Simulation summary

Within HSE06 hybrid DFT, a Si atom (bonded to 3 O at 1.62 to 1.64 Å and 1 Si at 2.45 Å; 1.3 Å from the defect's centre; 6.1 Å into the amorphous SiO2 from the interface) at an O vacancy (charge 0; 5.6 Å into the amorphous SiO2 from the interface) in a stack of SiO2 on Si(111) (remark: one small model of the interface) is found to have a ground-state intrinsic atomic orbital charge q_IAO of Si of 1.35 e.